Compound & Space group & Case & Theory & Remark & Result \\
\hline
2H-copper indium oxide & - & interstitial H & r2SCAN with HSE06 band edges & - & unpaired electrons (charge +1) 0.00; unpaired electrons (charge 0) 1 \\
Ga$_{2}$Se$_{2}$Te & I4$_{1}$md & antisite Se on the Ga sublattice & r2SCAN+rVV10 with HSE06 band edges & further charges may be stable & unpaired electrons (charge 0) 1; unpaired electrons (charge -1) 0.00; unpaired electrons (charge -2) 1; unpaired electrons (charge -3) 0.00 \\
Cu$_{2}$GeS$_{4}$Sr & P3$_{2}$21 & interstitial H & r2SCAN with HSE06 band edges & - & unpaired electrons (charge +1) 0.00; unpaired electrons (charge 0) 1; unpaired electrons (charge -1) 0.00 \\
Ba$_{3}$CdTa$_{2}$O$_{9}$ (barium cadmium tantalate) & P$\bar{3}$m1 & substitutional Ni on the Ta site & r2SCAN with HSE06 band edges & further charges may be stable & unpaired electrons (charge +2) 3; unpaired electrons (charge +1) 0.00; unpaired electrons (charge -1) 0.00; unpaired electrons (charge -2) 1; unpaired electrons (charge -3) 2 \\
K$_{3}$Na$_{2}$P$_{3}$Sn & Cmce & missing K atom, Wyckoff site 16g, x = 0.17, y = 0.23, z = 0.82 & r2SCAN+rVV10 with HSE06 band edges & further charges may be stable & unpaired electrons (charge 0) 1; unpaired electrons (charge -1) 0.00 \\
ordered Mg$_{0.75}$Zn$_{0.25}$O & Cm & interstitial H & r2SCAN with HSE06 band edges & - & unpaired electrons (charge +1) 0.00; unpaired electrons (charge 0) 1; unpaired electrons (charge -1) 0.00 \\
GeI$_{6}$K$_{2}$O$_{18}$ & R$\bar{3}$ & substitutional Ga on the Ge site & r2SCAN with HSE06 band edges & - & unpaired electrons (charge +3) 2; unpaired electrons (charge 0) 1; unpaired electrons (charge -1) 0.00 \\
N$_{2}$PtS$_{2}$ & C2/m & missing N atom & r2SCAN+rVV10 with HSE06 band edges & - & unpaired electrons (charge +1) 0.00; unpaired electrons (charge 0) 1; unpaired electrons (charge -2) 1 \\
MgZn2O3 & Imm2 & interstitial O & r2SCAN with HSE06 band edges & - & unpaired electrons (charge 0) 0.00; unpaired electrons (charge -1) 1 \\
double perovskite Ba2YSbO6 & Fm-3m & Zr on Y's site & r2SCAN with HSE06 band edges & - & unpaired electrons (charge +1) 0.00; unpaired electrons (charge 0) 1; unpaired electrons (charge -1) 0.00 \\
ordered Cu$_{3}$Ta$_{0.5}$Nb$_{0.5}$Se$_{4}$ & F$\bar{4}$3m & substitutional Ti on the Nb site & r2SCAN with HSE06 band edges & further charges may be stable & unpaired electrons (charge 0) 1; unpaired electrons (charge -1) 0.00 \\
CO$_{5}$Sr$_{3}$ & I4/mcm & interstitial Li & r2SCAN with HSE06 band edges & further charges may be stable & unpaired electrons (charge +1) 0.00; unpaired electrons (charge 0) 1 \\